DFT results

Ti replacing Hf (site 3 of 3) in Hf5In in No. 123 (substituted fraction x = 1/20) was studied in r2SCAN, where its electronic density of states near the Fermi level (within about 0.4 eV) equals 0.997 states/eV per atom.

Within r2SCAN, B replacing N in Ti4ZnInN2 in No. 187 (substituted fraction x = 1/8) is found to have an electronic density of states near the Fermi level (within about 0.4 eV) of 0.439 states/eV per atom.

Within LDA, a neutral Ag self-interstitial in PdAg8 in No. 139 (27-site supercell) (remark: doubtful) is found to have an electronic density of states near the Fermi level (within about 0.4 eV) of 0.232 states/eV per atom.

Within PBEsol, a neutral missing Ru atom in RuCoAl in No. 216 (24-site supercell) is found to have an electronic density of states near the Fermi level (within about 0.4 eV) of 1.164 states/eV per atom, a spin polarisation near the Fermi level of 2.77 %, a net spin magnetization integrated over the cell of 3.67 Bohr magnetons and a maximum local spin moment of 1.376 Bohr magnetons.

A neutral missing Ta atom in TaSn2S3Se3 in No. 156 (36-site supercell) was studied in r2SCAN, where its electronic density of states near the Fermi level (within about 0.4 eV) equals 0.164 states/eV per atom.

Within LDA, Ga substituting for Si in ZrNi2Si2 in I4/mmm (5.56% Ga) is found to have an electronic density of states near the Fermi level (within about 0.4 eV) of 0.616 states/eV per atom.

Within HSE06, Au replacing Zn (site 3 of 3) in Ca2PdZn4Si3 in No. 115 (substituted fraction x = 1/12) is found to have an electronic density of states near the Fermi level (within about 0.4 eV) of 0.254 states/eV per atom.

Cu substituting for Hf in Hf2Si in I4/mcm (1 in 16) was studied in HSE06, where its electronic density of states near the Fermi level (within about 0.4 eV) equals 0.438 states/eV per atom.

Within r2SCAN, C replacing O in anti-ThCr2Si2-type La2BiO2 (substituted fraction x = 1/10) is found to have an electronic density of states near the Fermi level (within about 0.4 eV) of 0.290 states/eV per atom.

Within HSE06, W replacing Mo in Ti2MoSi2 in No. 127 (substituted fraction x = 1/6) is found to have an electronic density of states near the Fermi level (within about 0.4 eV) of 0.324 states/eV per atom.

P replacing B in HfCo2B2 in No. 139 (substituted fraction x = 1/10) was studied in HSE06, where its electronic density of states near the Fermi level (within about 0.4 eV) equals 0.228 states/eV per atom.

Within r2SCAN, a neutral missing Sr atom (site 1 of 2) in Sr2RuGa in No. 160 (28-site supercell) is found to have an electronic density of states near the Fermi level (within about 0.4 eV) of 0.632 states/eV per atom.

Ni replacing Ir in RuIr3 in No. 194 (substituted fraction x = 1/18) was studied in HSE06, where its electronic density of states near the Fermi level (within about 0.4 eV) equals 0.866 states/eV per atom.

A neutral O interstitial in Ag7Cu in I4/mmm (32-atom cell) was studied in PBEsol, where its electronic density of states near the Fermi level (within about 0.4 eV) equals 0.278 states/eV per atom.

Sc substituting for Ti in TiNi2ZnAl4 in I4/mmm (1 in 4) was studied in r2SCAN+SOC, where its electronic density of states near the Fermi level (within about 0.4 eV) equals 0.418 states/eV per atom.

A neutral missing W atom (15-fold site) in W3RhB3 in No. 63 (42-site supercell) was studied in r2SCAN, where its electronic density of states near the Fermi level (within about 0.4 eV) equals 0.401 states/eV per atom.

Within HSE06, Zn replacing Ga in Co3GaAl3 in No. 166 (substituted fraction x = 1/4) is found to have an electronic density of states near the Fermi level (within about 0.4 eV) of 0.270 states/eV per atom, a spin polarisation near the Fermi level of 21.75 %, a net spin magnetization integrated over the cell of 4.978 Bohr magnetons and a maximum local spin moment of 0.641 Bohr magnetons.

Within rev-vdW-DF2, NbPt2Se2STe3 in No. 8 is found to have an electronic density of states near the Fermi level (within about 0.4 eV) of 0.566 states/eV per atom and an excess enthalpy over a mechanical mixture of Cm NbPt2Se3Te3 and Cm NbPt2S3Te3 of -20.45 meV atom⁻¹.

Ru2Cl5I in No. 38 was studied in rVV10, where its electronic density of states near the Fermi level (within about 0.4 eV) equals 0.737 states/eV per atom.

Within r2SCAN-L, a neutral missing Mg atom in Mg2WPd9 in No. 123 (48-site supercell) is found to have an electronic density of states near the Fermi level (within about 0.4 eV) of 0.735 states/eV per atom.

CaCu2Zn2 in No. 139 was studied in PBEsol, where its electronic density of states near the Fermi level (within about 0.4 eV) equals 0.439 states/eV per atom.

Nb3WCN3 in P3m1 was studied in r2SCAN, where its electronic density of states near the Fermi level (within about 0.4 eV) equals 0.159 states/eV per atom.

Cu replacing Ti in Heusler TiCo2Al (doped with 12.5% copper) was studied in LDA, where its electronic density of states near the Fermi level (within about 0.4 eV) equals 0.727 states/eV per atom, its spin polarisation near the Fermi level equals 14.25 %, its net spin magnetization integrated over the cell equals 4.12 Bohr magnetons and its maximum local spin moment equals 0.320 Bohr magnetons.

A neutral missing Ir atom (site 1 of 3) in Y2Ir4GeSi3 in No. 115 (30-site supercell) was studied in PBEsol, where its electronic density of states near the Fermi level (within about 0.4 eV) equals 0.493 states/eV per atom.

Cl replacing Se (site 2 of 3) in V2Sn2S5Se3 in No. 6 (substituted fraction x = 1/6) was studied in r2SCAN (remark: doubtful: the cells may differ in a second way, such as a distortion that only some of them made, so their differences needn't come from the stated change), where its electronic density of states near the Fermi level (within about 0.4 eV) equals 0.347 states/eV per atom and its spin polarisation near the Fermi level equals 73.32 %.

Ta2PdC in R-3m was studied in PBEsol, where its electronic density of states near the Fermi level (within about 0.4 eV) equals 0.545 states/eV per atom.

Within LDA, MoSi in No. 129 is found to have an electronic density of states near the Fermi level (within about 0.4 eV) of 0.372 states/eV per atom.

Within v2-sregTM, Li replacing Mg in Rb2NaMgF6 in No. 225 (substituted fraction x = 1/4) is found to have an electronic density of states near the Fermi level (within about 0.4 eV) of 1.531 states/eV per atom.

Ga12Al6O2N13As3 in No. 143 (widely separated impurity pair) was studied in rMS-RPBEl, where its electronic density of states near the Fermi level (within about 0.4 eV) equals 0.089 states/eV per atom.

A neutral Y vacancy (site 2 of 2) in Y2TeSe in R3m (28-atom cell) was studied in r2SCAN+SOC, where its electronic density of states near the Fermi level (within about 0.4 eV) equals 0.334 states/eV per atom.

A neutral Ga vacancy in BaCaGa2Si2 in P63/mmc (36-atom cell) was studied in r2SCAN+SOC, where its electronic density of states near the Fermi level (within about 0.4 eV) equals 0.356 states/eV per atom.

LaSnBi2 in P4/mmm was studied in PBEsol, where its electronic density of states near the Fermi level (within about 0.4 eV) equals 0.633 states/eV per atom.